Computed values

With r²SCAN on HSE06 geometries, we obtain for the Ti_{Al}–Li_{Al} complex in AlN (aluminum nitride) (charge 0, spin 1/2, about Cs symmetry, nucleus: Al with 4 N at 1.87 to 1.90 Å, 1.89 Å from the atom with the most spin) (remark: the isotropic part lacks core polarization) a ²⁷Al Fermi contact coupling A_iso of -26.1 MHz and a b(²⁷Al) = (A∥ − A_iso)/2 of 0.89 MHz. Calculations on Cl on O's site next to Hf on Al's site in α-Al2O3 (R-3c) (charge +1, spin 1/2, about C1 symmetry, nucleus: Al with 5 O at 1.77 to 2.04 Å and 1 Cl at 2.13 Å, 4.06 Å from the atom with the most spin) with PBEsol on HSE06 geometries (remark: the isotropic part lacks core polarization) yield a ²⁷Al Fermi contact coupling A_iso of 76.0 MHz and a b(²⁷Al) = (A∥ − A_iso)/2 of 2.96 MHz.